Computed values

With r2SCAN meta-GGA, we obtain for OsLiIF₅ in P4/n a mass density of 4.93 g/cc, a signed distance to the hull of all other phases (positive above) of 43 meV/atom and a cohesion energy of 3.93 eV per atom.

With r2SCAN meta-GGA, we obtain for PdCoO₂ delafossite a net magnetization of 0.00 μB/atom.

With r2SCAN meta-GGA, we obtain for Pt₂IrNi₄Ta₃ in Pmmn a volume per atom of 13.9 Å³/atom.

With G0W0 from r2SCAN, we obtain for Cs2HfF6 in Fm-3m (start: r²SCAN) a minimum direct band gap Eg (G0W0 on r2SCAN) of 11.48 eV and an Eg,dir − Eg (G0W0 on r2SCAN) of 0.00 eV.

Calculations on Hf₂BrCl₅ in Amm2 (scheme: MBD-FI, parts: chains) with PBE+MBD-FI yield a PBE+MBD-FI volume per atom of 27.84 Å³/atom and a binding energy of chains in PBE+MBD-FI of 99 meV/Å.

Calculations on HfBa₂Se₄ in Cmce with r2SCAN+D3 yield a volume per atom of 30.8 Å³/atom.

Calculations on SbBr2Cl in Pnma with r2SCAN+rVV10 yield a net magnetization of 0.00 μB/atom.

Calculations on GdMnB2 in Pnma with r2SCAN meta-GGA yield a volume per atom of 12.6 Å³/atom.